Q: What does HSE give for the (W(Hf)–V(O)) defect complex in monoclinic HfO2 (charge -2, spin 1, on the O site with 3 Hf at a mean 2.08 Å, about C1 symmetry, nucleus: O with 3 Hf at 2.05 to 2.12 Å, 3.31 Å from the atom with the most spin) (remark: the ground state is unsure)?
A: The isotropic ¹⁷O hyperfine coupling a is -4.16 MHz, the axial ¹⁷O hyperfine coupling b (A∥ = a + 2b) is -1.46 MHz, the quadrupole coupling eQVzz/h of ¹⁷O is -0.56 MHz, the field-gradient asymmetry η is 0.68, the net spin on the atom (in its Voronoi cell) is 0.030 electrons and the net s spin on the atom (in its PAW sphere) is 0.001 electrons.

Task: estimate the HSE result for the (Ga(Al)–V(Al)) defect complex in α-Al2O3 (charge 0, spin 3/2, about C1 symmetry, nucleus: O with 2 Al at 1.87 to 1.93 Å and 1 Ga at 2.03 Å, with the most spin) (remark: a state with opposed spins is lower; the ground state is unsure).
Answer: isotropic ¹⁷O hyperfine coupling a -16.0 MHz, axial ¹⁷O hyperfine coupling b (A∥ = a + 2b) -40.5 MHz, quadrupole coupling eQVzz/h of ¹⁷O -13.2 MHz, field-gradient asymmetry η 0.21, net spin on the atom (in its Voronoi cell) 0.786 electrons and net s spin on the atom (in its PAW sphere) 0.012 electrons

Q: What does r2SCAN on HSE06 geometries give for the (Hf(Ge)–V(O)) defect complex in alpha-quartz GeO2 (#152) (charge +1, spin 1/2, about C1 symmetry, nucleus: O with 2 Ge at 1.74 Å, 4.43 Å from the atom with the most spin) (remark: this charge is never the stable one; in a test radical the isotropic part was over 25% off the all-electron value)?
A: The isotropic ¹⁷O hyperfine coupling a is -9.35 MHz and the axial ¹⁷O hyperfine coupling b (A∥ = a + 2b) is -1.17 MHz.

Q: What does r2SCAN on HSE06 geometries give for the (Ag(Zn)–N(O)) defect complex in wurtzite ZnO (charge -1, spin 1/2, about C3v symmetry, nucleus: O with 4 Zn at 1.95 to 1.99 Å, 3.29 Å from the atom with the most spin, mean of 6 alike) (remark: in a test radical the isotropic part was over 25% off the all-electron value)?
A: The isotropic ¹⁷O hyperfine coupling a is 1.75 MHz and the axial ¹⁷O hyperfine coupling b (A∥ = a + 2b) is -0.19 MHz.

Q: What does PBEsol on HSE06 geometries give for the (B(Mg)–H(i)) defect complex in magnesium oxide (MgO) (#225) (charge +1, spin 1/2, about Cs symmetry, nucleus: O with 1 H at 1.15 Å and 5 Mg at 2.12 to 2.14 Å, 2.62 Å from the atom with the most spin) (remark: this charge is never the stable one)?
A: The isotropic ¹⁷O hyperfine coupling a is -130 MHz, the axial ¹⁷O hyperfine coupling b (A∥ = a + 2b) is -23.7 MHz, the quadrupole coupling eQVzz/h of ¹⁷O is -4.54 MHz and the net spin on the atom (in its Voronoi cell) is 0.147 electrons.

Q: What does PBEsol on HSE06 geometries give for the (O(As)–Sn(Ga)) defect complex in zinc-blende GaAs (charge +1, spin 1/2, about C3v symmetry, nucleus: O with 3 Ga at 2.02 to 2.03 Å, part of the defect, 2.97 Å from the atom with the most spin) (remark: this charge is never the stable one)?
A: The isotropic ¹⁷O hyperfine coupling a is -80.0 MHz, the axial ¹⁷O hyperfine coupling b (A∥ = a + 2b) is -8.91 MHz, the quadrupole coupling eQVzz/h of ¹⁷O is 5.99 MHz and the net spin on the atom (in its Voronoi cell) is 0.092 electrons.

Q: What does HSE give for the (N(O)–N(O)) defect complex in monoclinic ZrO2 (#14) (charge +3, spin 1/2, on the O site with 3 Zr at a mean 2.09 Å and the O site with 3 Zr at a mean 2.09 Å, about C1 symmetry, nucleus: O with 4 Zr at 2.13 to 2.33 Å, 2.83 Å from the atom with the most spin)?
A: The isotropic ¹⁷O hyperfine coupling a is -2.42 MHz, the axial ¹⁷O hyperfine coupling b (A∥ = a + 2b) is -2.32 MHz, the quadrupole coupling eQVzz/h of ¹⁷O is 0.85 MHz, the field-gradient asymmetry η is 0.16, the net spin on the atom (in its Voronoi cell) is 0.015 electrons and the net p spin on the atom (in its PAW sphere) is 0.009 electrons.

Q: What does PBEsol on HSE06 geometries give for Sc on La's site in hexagonal La2O3 (P-3m1) (charge +1, spin 1/2, about Cs symmetry, nucleus: O with 5 La at 2.74 to 2.80 Å and 6 O at 3.00 to 3.13 Å, with the most spin)?
A: The isotropic ¹⁷O hyperfine coupling a is -19.5 MHz, the axial ¹⁷O hyperfine coupling b (A∥ = a + 2b) is -75.2 MHz, the quadrupole coupling eQVzz/h of ¹⁷O is -9.19 MHz and the net spin on the atom (in its Voronoi cell) is 0.538 electrons.

Q: What does DD-PBE0 on HSE06 geometries give for the (V(O)–V(O)) defect complex in beta-Ga2O3 (charge +1, spin 1/2, on the O site with 3 Ga at a mean 1.91 Å and the O site with 3 Ga at a mean 1.87 Å, about C1 symmetry, nucleus: O with 3 Ga at 1.85 to 1.95 Å, 1.9 Å from the atom with the most spin) (remark: this charge is never the stable one)?
A: The isotropic ¹⁷O hyperfine coupling a is -23.0 MHz, the axial ¹⁷O hyperfine coupling b (A∥ = a + 2b) is -6.17 MHz, the quadrupole coupling eQVzz/h of ¹⁷O is 6.87 MHz and the net spin on the atom (in its Voronoi cell) is 0.038 electrons.

Q: What does HSE give for the (N(O)–Li(i)) defect complex in alpha-quartz SiO2 (#154) (charge -1, spin 1/2, about C1 symmetry, nucleus: O with 2 Si at 1.62 to 1.71 Å, 1.71 Å from the atom with the most spin) (remark: this charge is never the stable one)?
A: The isotropic ¹⁷O hyperfine coupling a is -122 MHz, the axial ¹⁷O hyperfine coupling b (A∥ = a + 2b) is -23.6 MHz, the quadrupole coupling eQVzz/h of ¹⁷O is -3.88 MHz, the field-gradient asymmetry η is 0.79, the net spin on the atom (in its Voronoi cell) is 0.151 electrons and the net s spin on the atom (in its PAW sphere) is 0.013 electrons.

Q: What does PBEsol on HSE06 geometries give for Ru(Sn) in rutile SnO2 (charge 0, spin 1, about D2h symmetry, nucleus: O with 3 Sn at 2.05 to 2.06 Å, 3.81 Å from the atom with the most spin, mean of 4 alike)?
A: The isotropic ¹⁷O hyperfine coupling a is 1.19 MHz, the axial ¹⁷O hyperfine coupling b (A∥ = a + 2b) is -0.40 MHz, the quadrupole coupling eQVzz/h of ¹⁷O is 6.44 MHz and the net spin on the atom (in its Voronoi cell) is 0.004 electrons.

Task: estimate the HSE result for the (F(O)–Mg(Ti)) defect complex in anatase (TiO2) (charge 0, spin 1/2, about C2v symmetry, nucleus: O with 2 Ti at 2.07 Å and 1 Mg at 2.17 Å, with the most spin) (remark: this charge is never the stable one).
Answer: isotropic ¹⁷O hyperfine coupling a -48.8 MHz, axial ¹⁷O hyperfine coupling b (A∥ = a + 2b) -131 MHz, quadrupole coupling eQVzz/h of ¹⁷O -14.8 MHz, field-gradient asymmetry η 0.30, net spin on the atom (in its Voronoi cell) 0.895 electrons and net s spin on the atom (in its PAW sphere) 0.013 electrons